DFT results

Formula & Space group & Theory & Surface energy per unit area [J/m²] \\
\hline
(112)-oriented tetragonal NaZn9Ga2 surface & I41/amd & r2SCAN & 0.8 \\